Calculations on GeNa<sub>2</sub>SeTe (No. 11) with DFT-PBEsol yield an average volume per atom of 28.8 Å³/atom.

With DFT-PBEsol, we obtain for ScInW2O8 (P-3m1) an average volume per atom of 17.8 Å³/atom.